First-principles data

When a C vacancy near the interface of SiO2 on the (11-20) face of 4H-SiC (distance to interface 1: 6.9 Å, within 4H-SiC, site coordination: 4 Si) is calculated with HISS (remark: one site in one model; the same calculation in HSE06 missed its lab check), the transition level above valence band of 4H-SiC (+2/+1) is 1.91 eV, the transition level above valence band of 4H-SiC (+1/0) is 2.00 eV and the transition level above valence band of 4H-SiC (0/-2) is 3.13 eV.